Relaxed structures from a DFT study of Ru on Al's site in YAl3N4 (Cm)

They can include metastable forms and reference structures, such as a clean host or a free molecule. Learned potentials proposed many of the starting structures, and made any amorphous part.

A periodic cell (Al26N36RuY9, charge -1, net moment 2 μB), relaxed in HSE06:
72
Lattice="0 -9.8123 0 9.1326 0 5.0285 -8.6343 -4.9061 5.0669" pbc="T T T"
N 0.136 -8.19 1.302
N 0.152 -4.91 1.325
N 0.136 -1.627 1.302
Al 1.853 -8.199 2.043
Al 1.852 -1.615 2.042
Al 1.858 -4.907 2.071
Al -1.332 -8.174 2.445
Al -1.324 -4.911 2.445
Al -1.332 -1.645 2.445
N -1.221 -9.816 3.43
N -1.21 -6.541 3.436
N 4.702 -4.908 3.429
N -1.211 -3.28 3.434
N 4.648 -8.141 3.47
N 4.647 -1.674 3.469
N 1.294 -8.202 3.879
N 1.316 -4.906 3.934
N 1.293 -1.61 3.878
N -4.622 -9.811 3.976
N -4.602 -6.524 4.005
N -4.602 -3.288 4.004
N 7.009 -9.814 4.144
Al 0.4 -9.813 4.425
Al 0.422 -6.571 4.427
Al 6.325 -4.907 4.447
Al 0.422 -3.244 4.423
Al -5.501 -11.455 4.489
Al -5.502 -8.169 4.49
Al 6.262 -8.15 4.502
Al -5.539 -4.907 4.475
Al 6.261 -1.664 4.502
Y 3.151 -11.465 5.062
Y -2.698 -9.812 5.051
Y 3.154 -8.163 5.064
Y -2.649 -6.5 5.116
Y 3.227 -4.91 5.058
Y -2.649 -3.309 5.115
N 0.247 -12.864 6.36
N -2.571 -11.446 6.4
N 3.361 -9.815 6.378
N -2.57 -8.177 6.4
N 0.248 -6.763 6.364
N 3.394 -6.535 6.401
N 3.395 -3.281 6.399
N -5.818 -11.449 6.508
N 0.113 -9.813 6.507
N -5.818 -8.178 6.509
N -5.802 -4.907 6.503
N -2.547 -4.904 6.523
N 6.043 -4.907 6.503
N 6.018 -1.657 6.549
N 6.017 -8.157 6.55
Al -0.837 -11.436 7.111
Al 5.065 -9.813 7.131
Al -0.836 -8.188 7.112
Al 5.083 -6.536 7.158
Al 5.083 -3.278 7.157
Ru -0.641 -4.895 7.288
Al -4.058 -11.448 7.511
Al 1.887 -9.815 7.502
Al -4.058 -8.181 7.511
Al 1.87 -6.579 7.455
Al 1.873 -3.237 7.455
Al -4.037 -4.907 7.588
N 1.927 -4.908 8.417
N 2.023 -11.446 8.492
N 2.021 -8.183 8.492
N -1.426 -11.449 9.007
N -1.427 -8.175 9.008
Y 0.4 -4.908 10.035
Y 0.506 -11.453 10.075
Y 0.506 -8.178 10.076

A periodic cell (Al26N36RuY9, charge -2, net moment 3 μB), relaxed in HSE06:
72
Lattice="0 -9.8123 0 9.1326 0 5.0285 -8.6343 -4.9061 5.0669" pbc="T T T"
N 0.114 -8.22 1.26
N 0.173 -4.907 1.316
N 0.113 -1.594 1.26
Al 1.814 -8.211 2.034
Al 1.814 -1.6 2.034
Al 1.872 -4.906 2.07
Al -1.332 -8.185 2.425
Al -1.309 -4.909 2.431
Al -1.332 -1.632 2.425
Al 4.478 -9.815 2.529
N -1.233 -9.814 3.439
N -1.179 -6.54 3.393
N 4.706 -4.908 3.427
N -1.181 -3.276 3.393
N 4.612 -8.136 3.507
N 4.61 -1.681 3.509
N 1.271 -8.204 3.866
N 1.338 -4.904 3.933
N 1.269 -1.605 3.865
N -4.618 -9.812 3.989
N -4.563 -6.549 4.015
N -4.563 -3.264 4.015
N 6.982 -9.813 4.14
Al 0.387 -9.811 4.42
Al 0.424 -6.56 4.429
Al 6.329 -4.906 4.445
Al 0.423 -3.251 4.426
Al -5.484 -11.462 4.501
Al -5.485 -8.164 4.5
Al 6.247 -8.169 4.506
Al -5.457 -4.907 4.536
Al 6.246 -1.644 4.507
Y 3.108 -11.471 5.088
Y -2.699 -9.815 5.073
Y 3.112 -8.16 5.087
Y -2.6 -6.513 5.111
Y 3.249 -4.908 5.064
Y -2.599 -3.305 5.113
N 0.308 -12.833 6.366
N -2.562 -11.447 6.426
N 3.366 -9.815 6.391
N -2.563 -8.182 6.426
N 0.305 -6.791 6.368
N 3.415 -6.532 6.407
N -2.847 -4.91 6.407
N 3.417 -3.286 6.408
N -5.821 -11.456 6.514
N 0.122 -9.812 6.522
N -5.821 -8.169 6.513
N -5.864 -4.906 6.542
N 6.054 -4.908 6.501
N 6.014 -8.16 6.561
N 6.016 -1.654 6.56
Al -0.819 -11.442 7.12
Al 5.073 -9.813 7.139
Al -0.82 -8.181 7.12
Ru -0.749 -4.894 7.071
Al 5.097 -6.543 7.173
Al 5.099 -3.272 7.173
Al -4.059 -11.464 7.523
Al 1.899 -9.816 7.522
Al -4.059 -8.165 7.524
Al 1.903 -6.547 7.485
Al 1.906 -3.272 7.486
N 2.039 -11.452 8.505
N 2.037 -8.179 8.504
N 2.086 -4.91 8.483
N -1.425 -11.454 9.015
N -1.426 -8.169 9.015
Y 0.396 -4.907 9.919
Y 0.511 -11.453 10.076
Y 0.51 -8.174 10.076

A periodic cell (Al26N36RuY9, charge -3, net moment 2 μB), relaxed in HSE06:
72
Lattice="0 -9.8123 0 9.1326 0 5.0285 -8.6343 -4.9061 5.0669" pbc="T T T"
N 0.135 -8.219 1.211
N 0.138 -4.817 1.217
N 0.096 -1.57 1.222
Al 1.829 -8.205 2.001
Al 1.836 -4.831 1.992
Al 1.805 -1.571 2.005
Al -1.294 -8.179 2.396
Al -1.28 -4.831 2.42
Al -1.346 -1.589 2.404
Al 4.532 -6.592 2.506
Al 4.462 -3.35 2.519
Al 4.54 -0.069 2.541
N -1.197 -6.5 3.337
N -1.234 -9.772 3.435
N -1.212 -3.196 3.416
N 4.574 -8.212 3.52
N 4.57 -1.733 3.522
N 4.551 -4.996 3.552
N 1.26 -11.333 3.837
N 1.235 -8.151 3.802
N 1.264 -4.759 3.766
N -4.626 -9.804 3.976
N 7.163 -6.585 3.98
N -4.554 -6.526 4.044
N 7.02 -3.373 4.049
N -4.489 -13.043 4.066
N 6.977 -9.883 4.109
Al 0.448 -6.435 4.3
Al 0.377 -9.736 4.392
Al 0.414 -3.155 4.396
Al -5.485 -11.454 4.503
Al -5.461 -8.155 4.537
Al 6.228 -8.231 4.502
Al 6.195 -1.682 4.534
Al 6.199 -4.981 4.562
Al -5.409 -4.867 4.574
Y -2.721 -9.978 5.044
Y 3.077 -11.442 5.096
Y 3.034 -8.057 5.126
Y -2.6 -6.69 5.098
Y 2.997 -4.933 5.18
Y -2.529 -3.435 5.201
N 1.011 -6.374 6.088
N 0.332 -12.758 6.347
N 3.338 -9.756 6.369
N -2.77 -8.389 6.417
N 3.433 -3.257 6.419
N -2.585 -11.549 6.481
N -5.843 -11.431 6.493
N -5.848 -8.138 6.505
N 3.64 -6.515 6.45
N -2.708 -5.105 6.458
N -5.817 -4.895 6.537
N 5.991 -11.441 6.575
N 0.054 -9.714 6.586
N 6.075 -8.186 6.565
N 6.105 -4.879 6.575
Ru -0.624 -5.749 6.953
Al -0.83 -11.437 7.143
Al 5.054 -9.78 7.128
Al 5.245 -6.524 7.21
Al 5.112 -3.265 7.2
Al -1.117 -8.211 7.259
Al 1.888 -9.753 7.531
Al 1.906 -3.216 7.481
Al 2.16 -6.472 7.571
N 2.037 -11.407 8.503
N 2.096 -8.139 8.522
N 2.171 -4.816 8.53
Y 0.395 -4.901 9.849
Y 0.43 -8.101 9.951
Y 0.486 -11.423 10.064

A periodic cell (Al26N36RuY9, charge -1), relaxed in HSE06 with forces of up to 0.14 eV/Å left:
72
Lattice="0 -9.8123 0 9.1326 0 5.0285 -8.6343 -4.9061 5.0669" pbc="T T T"
N 0.125 -8.22 1.269
N 0.166 -4.906 1.314
N 0.124 -1.594 1.271
Al 1.829 -8.204 2.042
Al 1.829 -1.607 2.042
Al 1.875 -4.905 2.054
Al -1.326 -8.179 2.436
Al -1.317 -4.91 2.425
Al -1.326 -1.639 2.437
Al 4.48 -9.815 2.592
N -1.236 -9.815 3.435
N -1.197 -6.539 3.411
N 4.726 -4.908 3.401
N -1.201 -3.282 3.413
N 4.593 -8.112 3.508
N 4.591 -1.703 3.51
N 1.264 -8.195 3.876
N 1.355 -4.904 3.912
N 1.26 -1.617 3.875
N -4.614 -9.812 3.978
N -4.56 -6.528 4.022
N -4.559 -3.284 4.022
N 6.932 -9.812 4.068
Al 0.387 -9.812 4.413
Al 0.43 -6.532 4.416
Al 6.343 -4.906 4.428
Al 0.428 -3.281 4.416
Al -5.481 -11.462 4.49
Al -5.482 -8.162 4.49
Al 6.228 -8.148 4.5
Al -5.496 -4.907 4.525
Al 6.228 -1.664 4.501
Y 3.266 -4.91 5.045
Y 3.1 -11.482 5.097
Y -2.696 -9.812 5.068
Y 3.107 -8.15 5.097
Y -2.605 -6.467 5.125
Y -2.605 -3.349 5.128
N -2.552 -11.473 6.398
N 3.374 -9.816 6.381
N -2.553 -8.152 6.398
N 0.273 -6.657 6.372
N 3.42 -6.516 6.416
N 3.422 -3.303 6.415
N 0.274 -3.154 6.371
N -5.819 -11.454 6.497
N 0.127 -9.812 6.509
N -5.819 -8.17 6.496
N 6.028 -8.16 6.546
N -5.822 -4.905 6.545
N 6.063 -4.908 6.486
N 6.03 -1.653 6.547
N -2.706 -4.909 6.595
Al -0.819 -11.466 7.12
Al 5.08 -9.814 7.127
Al -0.82 -8.157 7.12
Ru -0.83 -4.905 7.125
Al 5.109 -6.534 7.166
Al 5.11 -3.28 7.165
Al -4.062 -11.456 7.504
Al 1.91 -9.816 7.514
Al -4.062 -8.171 7.505
Al 1.916 -6.535 7.487
Al 1.917 -3.283 7.487
N 2.037 -11.46 8.483
N 2.036 -8.172 8.482
N 2.011 -4.909 8.497
N -1.414 -11.464 9.003
N -1.415 -8.16 9.003
Y 0.344 -4.908 9.961
Y 0.522 -11.453 10.075
Y 0.521 -8.17 10.074

A periodic cell (Al26N36RuY9, charge +1, net moment 2 μB), relaxed in HSE06 with forces of up to 0.17 eV/Å left:
72
Lattice="0 -9.8123 0 9.1326 0 5.0285 -8.6343 -4.9061 5.0669" pbc="T T T"
N 0.143 -8.18 1.329
N 0.138 -4.898 1.338
N 0.143 -1.619 1.33
Al 1.856 -8.173 2.07
Al 1.854 -4.896 2.062
Al 1.856 -1.621 2.07
Al -1.341 -8.172 2.448
Al -1.351 -4.9 2.434
Al 4.568 -9.806 2.547
Al -1.34 -1.628 2.451
N -1.232 -9.806 3.436
N -1.238 -6.534 3.442
N 4.715 -4.898 3.41
N -1.239 -3.269 3.445
N 4.663 -8.137 3.45
N 4.663 -1.659 3.456
N 1.278 -8.171 3.93
N 1.304 -4.895 3.931
N 1.275 -1.621 3.93
N -4.631 -9.801 3.971
N 7.069 -9.798 4.03
N -4.62 -6.52 3.987
N -4.62 -3.271 3.988
Al 0.387 -9.802 4.436
Al 0.409 -6.53 4.389
Al 6.322 -4.896 4.448
Al 0.408 -3.263 4.392
Al -5.513 -11.435 4.49
Al -5.513 -8.168 4.49
Al 6.262 -8.129 4.496
Al -5.527 -4.896 4.502
Al 6.264 -1.66 4.497
Y -2.711 -9.801 5.05
Y 9.063 -9.807 5.018
Y 3.229 -4.899 5.03
Y 3.172 -11.451 5.06
Y -8.625 -11.44 5.065
Y -8.626 -8.168 5.064
Y 3.177 -8.16 5.059
Y -2.693 -6.481 5.078
Y -2.694 -3.31 5.081
N -2.571 -11.464 6.376
N 3.355 -9.805 6.378
N -2.572 -8.137 6.376
N 0.158 -6.567 6.448
N 3.378 -6.52 6.387
N 3.381 -3.279 6.387
N -5.823 -11.437 6.51
N 0.1 -9.801 6.511
N -5.822 -8.168 6.51
N 6.019 -8.157 6.515
N -5.781 -4.897 6.533
N 6.033 -4.897 6.49
N 0.164 -3.225 6.453
N 6.022 -1.636 6.516
N -2.489 -4.898 6.572
Al -0.879 -11.406 7.144
Al 5.058 -9.803 7.127
Al -0.88 -8.197 7.145
Al 5.077 -6.525 7.134
Al 5.078 -3.269 7.135
Ru -0.704 -4.896 7.191
Al -4.063 -11.435 7.497
Al 1.89 -9.805 7.505
Al -4.063 -8.172 7.498
Al 1.943 -6.541 7.521
Al 1.947 -3.255 7.522
N 2.006 -11.441 8.485
N 2.005 -8.168 8.484
N 1.96 -4.898 8.488
N -1.424 -11.444 9.007
N -1.425 -8.157 9.007

A periodic cell (Al26N36RuY9, charge +1), relaxed in HSE06 with forces of up to 0.10 eV/Å left:
72
Lattice="0 -9.8123 0 9.1326 0 5.0285 -8.6343 -4.9061 5.0669" pbc="T T T"
Y 0.009 -6.532 0.006
Y 0.008 -3.265 0.005
N 0.146 -8.185 1.328
N 0.145 -1.611 1.327
N 0.138 -4.898 1.35
Al 1.856 -8.175 2.072
Al 1.853 -4.897 2.071
Al 1.855 -1.618 2.07
Al -1.34 -8.177 2.443
Al -1.356 -4.9 2.44
Al -1.339 -1.621 2.444
N -1.226 -9.805 3.434
N 4.673 -8.144 3.448
N -1.245 -6.538 3.439
N 4.703 -4.897 3.422
N -1.246 -3.263 3.439
N 4.67 -1.649 3.449
N 7.118 -9.804 3.946
N 1.274 -8.168 3.941
N 1.286 -4.897 3.944
N 1.27 -1.625 3.939
N -4.625 -9.803 3.969
N -4.628 -6.525 3.983
N -4.63 -3.268 3.982
Al 0.385 -9.802 4.446
Al 0.394 -6.535 4.388
Al 0.394 -3.26 4.387
Al -5.512 -11.431 4.495
Al -5.512 -8.174 4.495
Al 6.277 -8.129 4.466
Al -5.527 -4.897 4.503
Al 6.311 -4.896 4.458
Al 6.275 -1.664 4.467
Y -2.706 -9.801 5.048
Y 3.216 -4.9 5.038
Y 3.179 -11.446 5.054
Y 3.184 -8.165 5.054
Y -2.705 -6.504 5.077
Y -2.707 -3.285 5.077
N -2.573 -11.45 6.389
N 3.352 -9.806 6.381
N -2.574 -8.152 6.389
N 3.375 -6.529 6.386
N 3.375 -3.27 6.385
N -5.825 -11.437 6.519
N 0.101 -9.802 6.516
N -5.826 -8.169 6.518
N 6.024 -8.167 6.491
N 0.16 -6.579 6.516
N -5.781 -4.897 6.535
N -2.512 -4.895 6.506
N 6.024 -4.898 6.493
N 0.162 -3.212 6.513
N 6.025 -1.627 6.492
Al 5.059 -9.803 7.122
Al 5.075 -6.531 7.133
Ru -0.688 -4.893 7.142
Al 5.075 -3.264 7.132
Al -0.885 -11.394 7.157
Al -0.886 -8.209 7.157
Al -4.064 -11.434 7.504
Al 1.891 -9.805 7.51
Al -4.065 -8.172 7.504
Al 1.95 -6.553 7.539
Al 1.951 -3.244 7.538
Al -4.048 -14.709 7.584
N 2.009 -11.432 8.503
N 2.009 -8.178 8.502
N 1.98 -4.898 8.485
N -1.426 -11.435 9.014
N -1.427 -8.169 9.014
Y 0.442 -14.71 10.063

A periodic cell (Al26N36RuY9, charge -2, net moment 1 μB), relaxed in HSE06 with forces of up to 0.16 eV/Å left:
72
Lattice="0 -9.8123 0 9.1326 0 5.0285 -8.6343 -4.9061 5.0669" pbc="T T T"
N 0.144 -8.217 1.23
N 0.132 -4.835 1.247
N 0.105 -1.563 1.225
Al 1.847 -8.196 2.007
Al 1.839 -4.84 2.003
Al 1.818 -1.568 2.005
Al -1.302 -8.172 2.398
Al -1.297 -4.844 2.431
Al -1.331 -1.587 2.414
Al 4.463 -3.353 2.509
Al 4.561 -0.082 2.549
N -1.227 -9.762 3.433
N -1.199 -6.506 3.372
N -1.219 -3.201 3.428
N 4.61 -8.214 3.482
N 4.573 -5.001 3.538
N 4.571 -1.743 3.521
N 1.262 -11.324 3.83
N 1.267 -8.129 3.829
N 1.277 -4.772 3.792
N -4.623 -9.797 3.969
N 7.185 -6.593 3.961
N -4.56 -6.521 4.034
N 6.983 -0.1 4.016
N -4.492 -13.046 4.062
N 7.039 -3.388 4.061
Al 0.457 -6.438 4.291
Al 0.383 -9.726 4.403
Al 0.418 -3.147 4.4
Al -5.484 -11.448 4.497
Al -5.474 -8.158 4.528
Al 6.251 -8.23 4.458
Al 6.197 -1.709 4.529
Al 6.217 -4.998 4.555
Al -5.428 -4.861 4.556
Y -2.716 -9.963 5.037
Y 3.07 -11.455 5.101
Y 3.104 -8.092 5.086
Y -2.619 -6.674 5.102
Y 3.037 -4.92 5.155
Y -2.545 -3.441 5.195
N 0.79 -6.326 6.165
N 0.352 -12.728 6.334
N 3.34 -9.767 6.366
N -2.757 -8.37 6.413
N 3.562 -6.527 6.439
N 3.439 -3.266 6.425
N -2.571 -11.546 6.457
N -5.834 -11.429 6.491
N 6.066 -8.188 6.529
N -5.85 -8.144 6.501
N -2.608 -5.106 6.525
N -5.784 -4.892 6.53
N 0.056 -9.691 6.573
N 6.086 -4.901 6.57
N 6.009 -1.626 6.562
Al -0.814 -11.427 7.126
Al 5.055 -9.791 7.122
Ru -0.726 -5.709 7.095
Al 5.197 -6.53 7.188
Al 5.119 -3.266 7.196
Al -1.122 -8.226 7.279
Al 1.901 -13.02 7.476
Al -4.09 -11.493 7.548
Al 1.885 -9.752 7.523
Al 2.118 -6.473 7.578
N 2.039 -11.401 8.501
N 2.075 -8.134 8.515
N 2.141 -4.819 8.53
Y 0.389 -4.89 9.871
Y 0.441 -8.118 9.986
Y 0.498 -11.426 10.067

A periodic cell (Al26N36RuY9, charge +2, net moment 3 μB), relaxed in HSE06 with forces of up to 0.17 eV/Å left:
72
Lattice="0 -9.8123 0 9.1326 0 5.0285 -8.6343 -4.9061 5.0669" pbc="T T T"
Y -0.018 -9.803 0.062
N 0.137 -4.898 1.337
N 0.149 -8.158 1.354
N 0.147 -1.639 1.353
Al 1.858 -8.151 2.084
Al 1.857 -4.896 2.059
Al 1.857 -1.644 2.083
Al -1.353 -4.9 2.431
Al 4.511 -9.803 2.537
Al -1.344 -8.169 2.455
Al -1.344 -1.631 2.457
N -1.23 -9.806 3.433
N 4.694 -8.156 3.438
N -1.25 -6.533 3.449
N 4.718 -4.897 3.408
N 4.691 -1.636 3.439
N -1.252 -3.27 3.451
N 1.286 -8.167 3.947
N 1.296 -4.897 3.923
N 1.282 -1.627 3.946
N -4.631 -9.803 3.965
N 7.139 -9.801 3.991
N -4.627 -6.517 3.981
N -4.63 -3.275 3.979
Al 0.389 -9.803 4.441
Al 0.408 -6.526 4.374
Al 0.407 -3.271 4.374
Al -5.517 -11.433 4.485
Al -5.516 -8.171 4.485
Al 6.275 -8.106 4.503
Al -5.534 -4.898 4.494
Al 6.317 -4.896 4.454
Al 6.274 -1.685 4.502
Y -2.712 -9.8 5.043
Y 3.22 -4.899 5.022
Y 3.19 -11.453 5.058
Y -8.625 -11.443 5.067
Y -8.625 -8.167 5.066
Y 3.193 -8.159 5.058
Y -2.707 -6.489 5.069
Y -2.712 -3.298 5.069
N -2.565 -11.468 6.367
N 3.354 -9.806 6.372
N -2.567 -8.132 6.367
N 3.375 -6.517 6.383
N 3.376 -3.282 6.382
N -5.815 -11.436 6.512
N 0.095 -9.801 6.513
N -5.815 -8.169 6.512
N 6.023 -8.161 6.496
N 0.141 -6.511 6.456
N -5.794 -4.898 6.527
N 6.034 -4.897 6.487
N 0.143 -3.284 6.457
N 6.025 -1.633 6.497
N -2.476 -4.894 6.586
Al 5.055 -9.804 7.123
Al -0.887 -8.204 7.15
Al 5.076 -6.52 7.127
Al 5.076 -3.275 7.127
Al -0.886 -11.397 7.15
Ru -0.766 -4.895 7.225
Al -4.056 -11.432 7.492
Al 1.89 -9.805 7.497
Al -4.057 -8.174 7.492
Al 1.959 -6.539 7.532
Al 1.96 -3.259 7.534
N 1.999 -11.441 8.48
N 2 -8.168 8.48
N 1.935 -4.899 8.499
N -1.424 -11.44 9.004
N -1.425 -8.162 9.004

A periodic cell (Al26N36RuY9, charge +2, net moment 1 μB), relaxed in HSE06 with forces of up to 0.12 eV/Å left:
72
Lattice="0 -9.8123 0 9.1326 0 5.0285 -8.6343 -4.9061 5.0669" pbc="T T T"
Y -0.015 -9.804 0.031
Y 0.011 -6.532 0.008
Y 0.01 -3.265 0.007
N 0.151 -8.169 1.348
N 0.15 -1.628 1.347
N 0.137 -4.898 1.352
Al 1.859 -8.157 2.083
Al 1.856 -4.897 2.067
Al 1.859 -1.637 2.082
Al -1.343 -8.176 2.449
Al -1.361 -4.9 2.435
Al -1.342 -1.624 2.45
N -1.224 -9.806 3.432
N 4.702 -8.165 3.432
N -1.258 -6.538 3.442
N 4.705 -4.897 3.422
N -1.258 -3.265 3.442
N 4.7 -1.627 3.433
N 1.278 -4.897 3.937
N -4.623 -9.803 3.963
N 1.278 -8.163 3.955
N -4.64 -6.525 3.973
N -4.641 -3.269 3.972
N 1.275 -1.631 3.953
Al 0.392 -6.529 4.364
Al 0.391 -3.267 4.364
Al -5.516 -11.426 4.492
Al 0.388 -9.803 4.45
Al -5.515 -8.179 4.492
Al 6.283 -8.102 4.476
Al -5.527 -4.897 4.499
Al 6.305 -4.896 4.465
Al 6.283 -1.692 4.477
Y 3.196 -11.446 5.05
Y -2.705 -9.799 5.043
Y 3.205 -4.899 5.032
Y -2.725 -13.085 5.062
Y 3.2 -8.165 5.05
Y -2.723 -6.512 5.063
N -2.566 -11.451 6.381
N 3.351 -9.806 6.375
N -2.567 -8.147 6.381
N 3.367 -6.527 6.383
N 3.369 -3.271 6.381
N -5.817 -11.437 6.521
N 0.098 -9.801 6.519
N -5.817 -8.169 6.522
N 6.028 -8.17 6.474
N 0.136 -6.524 6.534
N -5.789 -4.898 6.531
N -2.493 -4.892 6.504
N 6.022 -4.898 6.49
N 0.141 -3.268 6.531
N 6.03 -1.624 6.476
Al 5.056 -9.804 7.117
Al 5.072 -6.526 7.123
Al 5.072 -3.27 7.123
Al -0.893 -11.381 7.166
Al -0.894 -8.221 7.167
Ru -0.748 -4.894 7.165
Al -4.058 -11.431 7.499
Al 1.892 -9.805 7.506
Al -4.058 -8.174 7.499
Al -4.094 -14.709 7.566
Al 1.969 -6.547 7.56
Al 1.97 -3.249 7.56
N 2.005 -11.431 8.5
N 2.005 -8.178 8.5
N 1.967 -4.898 8.508
N -1.426 -11.429 9.014
N -1.427 -8.175 9.014
N -1.456 -4.897 8.967

A periodic cell (Al26N36RuY9, charge +2, net moment 1 μB), relaxed in DD-RSH-CAM with forces of up to 0.22 eV/Å left:
72
Lattice="0 -9.8123 0 9.1326 0 5.0285 -8.6343 -4.9061 5.0669" pbc="T T T"
Y 0.004 -3.264 0.002
N 0.15 -8.178 1.333
N 0.134 -4.898 1.345
N 0.149 -1.619 1.333
Al 1.858 -4.896 2.046
Al 1.862 -8.172 2.063
Al 1.861 -1.623 2.064
Al -1.346 -8.185 2.431
Al -1.371 -4.898 2.417
Al -1.345 -1.611 2.433
Al 4.588 -9.802 2.537
N -1.227 -9.804 3.43
N 4.682 -8.146 3.442
N -1.256 -6.538 3.421
N 4.7 -4.896 3.424
N -1.256 -3.26 3.423
N 4.681 -1.645 3.443
N 7.149 -9.805 3.936
N 1.277 -8.168 3.941
N 1.282 -4.897 3.923
N 1.273 -1.625 3.942
N -4.625 -9.804 3.961
N -4.624 -6.526 3.982
N -4.625 -3.266 3.98
Al 0.403 -6.534 4.276
Al 0.402 -3.261 4.281
Al 0.375 -9.803 4.446
Al -5.506 -11.425 4.497
Al -5.504 -8.181 4.497
Al 6.273 -8.116 4.465
Al -5.508 -4.897 4.517
Al 6.295 -4.897 4.47
Al 6.271 -1.679 4.467
Y -2.711 -9.801 5.034
Y 9.106 -9.803 5.023
Y 3.208 -4.899 5.031
Y 3.187 -11.452 5.053
Y -8.628 -11.44 5.069
Y 3.19 -8.161 5.053
Y -2.701 -6.512 5.07
Y -2.703 -3.278 5.069
N -2.582 -11.45 6.38
N 3.344 -9.806 6.375
N -2.582 -8.152 6.381
N 3.372 -6.524 6.384
N 3.373 -3.275 6.383
N -5.825 -11.437 6.52
N 0.083 -9.802 6.535
N -5.824 -8.169 6.52
N 6.021 -8.171 6.479
N -5.766 -4.898 6.539
N -2.473 -4.895 6.521
N 6.014 -4.898 6.496
N 6.022 -1.622 6.48
N 0.098 -6.524 6.599
N 0.099 -3.268 6.589
Al 5.048 -9.803 7.116
Al 5.074 -6.531 7.13
Al 5.075 -3.265 7.128
Al -0.923 -11.377 7.181
Al -0.924 -8.227 7.182
Ru -0.689 -4.895 7.156
Al -4.066 -11.43 7.502
Al 1.895 -9.803 7.512
Al -4.066 -8.175 7.503
Al 2.014 -6.543 7.59
Al 2.017 -3.252 7.591
N 2.015 -11.43 8.505
N 2.015 -8.177 8.507
N 2.01 -4.897 8.516
N -1.438 -11.426 9.022
N -1.439 -8.18 9.022

A periodic cell (Al26N36RuY9, net moment 1 μB), relaxed in DD-RSH-CAM with forces of up to 0.27 eV/Å left:
72
Lattice="0 -9.8123 0 9.1326 0 5.0285 -8.6343 -4.9061 5.0669" pbc="T T T"
N 0.133 -8.185 1.312
N 0.144 -4.898 1.331
N 0.132 -1.611 1.312
Al 1.842 -8.182 2.06
Al 1.852 -4.897 2.069
Al 1.841 -1.612 2.06
Al -1.334 -8.166 2.45
Al -1.332 -4.897 2.443
Al 4.569 -9.802 2.541
Al -1.334 -1.628 2.451
N -1.227 -9.803 3.438
N -1.218 -6.529 3.441
N 4.717 -4.896 3.418
N -1.22 -3.267 3.443
N 4.651 -8.129 3.471
N 4.65 -1.662 3.473
N 1.282 -8.182 3.913
N 1.312 -4.897 3.931
N 1.279 -1.611 3.912
N -4.628 -9.803 3.978
N -4.619 -6.517 3.999
N -4.62 -3.276 3.998
N 7.031 -9.803 4.076
Al 0.389 -9.803 4.429
Al 0.415 -6.54 4.416
Al 6.327 -4.896 4.444
Al 0.415 -3.256 4.416
Al -5.51 -11.441 4.489
Al -5.509 -8.165 4.489
Al 6.26 -8.14 4.498
Al -5.543 -4.897 4.494
Al 6.259 -1.653 4.499
Y 9.038 -9.804 4.981
Y 3.231 -4.899 5.035
Y 3.157 -11.455 5.065
Y -2.704 -9.802 5.051
Y 3.161 -8.158 5.065
Y -2.679 -6.507 5.089
Y -2.682 -3.286 5.09
N -2.567 -11.45 6.393
N 3.361 -9.806 6.382
N -2.568 -8.154 6.393
N 0.212 -6.624 6.419
N 3.388 -6.521 6.39
N 3.389 -3.279 6.39
N 0.213 -3.17 6.419
N -5.825 -11.44 6.514
N 0.108 -9.803 6.514
N -5.825 -8.166 6.513
N 6.014 -8.15 6.536
N -5.801 -4.898 6.533
N -2.578 -4.898 6.518
N 6.036 -4.898 6.503
N 6.016 -1.643 6.537
Al -0.857 -11.424 7.13
Al 5.061 -9.803 7.135
Al -0.858 -8.18 7.13
Al 5.075 -3.269 7.15
Al 5.074 -6.526 7.15
Ru -0.728 -4.896 7.177
Al -4.056 -11.438 7.509
Al 1.898 -9.803 7.508
Al -4.056 -8.166 7.509
Al 1.918 -6.548 7.491
Al 1.919 -3.247 7.492
N 2.014 -11.438 8.49
N 2.014 -8.169 8.49
N 1.955 -4.897 8.464
N -1.422 -11.445 9.007
N -1.422 -8.159 9.007
Y 0.508 -11.441 10.088
Y 0.507 -8.168 10.088

A periodic cell (Al26N36RuY9, charge -2, net moment 3 μB), relaxed in DD-RSH-CAM:
72
Lattice="0 -9.8123 0 9.1326 0 5.0285 -8.6343 -4.9061 5.0669" pbc="T T T"
N 0.112 -8.213 1.267
N 0.171 -4.907 1.317
N 0.112 -1.602 1.267
Al 1.812 -8.211 2.036
Al 1.812 -1.6 2.035
Al 1.868 -4.905 2.073
Al -1.331 -8.182 2.431
Al -1.303 -4.909 2.438
Al -1.331 -1.635 2.431
Al 4.482 -9.815 2.512
N -1.228 -9.815 3.44
N -1.174 -6.539 3.403
N 4.712 -4.908 3.431
N -1.176 -3.278 3.403
N 4.622 -8.14 3.502
N 4.621 -1.677 3.504
N 1.276 -8.207 3.865
N 1.335 -4.904 3.935
N 1.275 -1.602 3.864
N -4.616 -9.812 3.993
N -4.581 -6.549 4.008
N -4.581 -3.263 4.008
N 6.988 -9.812 4.176
Al 0.39 -9.811 4.415
Al 0.428 -6.568 4.432
Al 6.333 -4.906 4.444
Al 0.427 -3.242 4.43
Al -5.489 -11.458 4.5
Al -5.489 -8.167 4.499
Al 6.25 -8.172 4.51
Al -5.473 -4.906 4.525
Al 6.249 -1.64 4.512
Y 3.115 -11.468 5.082
Y -2.695 -9.815 5.074
Y 3.118 -8.163 5.082
Y -2.621 -6.522 5.099
Y 3.246 -4.908 5.061
Y -2.619 -3.296 5.1
N 0.323 -12.815 6.364
N -2.559 -11.447 6.425
N 3.366 -9.815 6.391
N -2.56 -8.182 6.424
N 0.321 -6.809 6.365
N 3.415 -6.534 6.399
N -2.872 -4.91 6.369
N 3.417 -3.284 6.4
N -5.82 -11.455 6.52
N 0.121 -9.812 6.525
N -5.82 -8.169 6.518
N -5.875 -4.906 6.539
N 6.054 -4.908 6.51
N 6.012 -8.157 6.571
N 6.013 -1.656 6.57
Al -0.815 -11.44 7.115
Al 5.069 -9.813 7.143
Al -0.815 -8.184 7.114
Ru -0.75 -4.897 7.076
Al 5.09 -6.543 7.171
Al 5.092 -3.271 7.17
Al -4.05 -11.464 7.526
Al 1.903 -9.816 7.521
Al -4.05 -8.166 7.527
Al 1.911 -6.557 7.48
Al 1.913 -3.262 7.481
N 2.04 -11.448 8.508
N 2.039 -8.183 8.507
N 2.066 -4.91 8.473
N -1.422 -11.455 9.014
N -1.423 -8.168 9.013
Y 0.398 -4.908 9.938
Y 0.511 -11.452 10.076
Y 0.51 -8.175 10.076
